Simulation summary

With r²SCAN shifted to the HSE06 gap, we obtain for BaRuF6 (space group P-1, no. 2) a computed excess of the optical onset over the energy gap of 0.16 eV, a direct absorption edge (α = 10 μm⁻¹) of 5.99 eV, an α at 589 nm (direct transitions only) of 0.00 per μm and an ideal solar cell efficiency for a 0.5 μm thick absorber with direct absorption only of 3.9 %.
With r²SCAN+U shifted to the HSE06 gap, we obtain for Hg3UTe2Br6 (space group C2/m, no. 12) a computed excess of the optical onset over the energy gap of 0.59 eV, a direct absorption edge (α = 10 μm⁻¹) of 3.39 eV, an α at 589 nm (direct transitions only) of 0.00 per μm and an ideal solar cell efficiency for a 0.5 μm thick absorber with direct absorption only of 6.0 %.
Calculations on Pb(SH)2 (space group Pm, no. 6) with r²SCAN shifted to the HSE06 gap with spin–orbit coupling yield a computed excess of the optical onset over the energy gap of 0.21 eV, a direct absorption edge (α = 10 μm⁻¹) of 2.25 eV, an α at 589 nm (direct transitions only) of 6.4 per μm and an ideal solar cell efficiency for a 0.5 μm thick absorber with direct absorption only of 25.1 %.
With r²SCAN+rVV10 shifted to the HSE06 gap, we obtain for C10H16N4O8P2 (space group P-1, no. 2) a computed excess of the optical onset over the energy gap of 0.05 eV, a direct absorption edge (α = 10 μm⁻¹) of 2.94 eV, an α at 589 nm (direct transitions only) of 0.00 per μm and an ideal solar cell efficiency for a 0.5 μm thick absorber with direct absorption only of 4.9 %.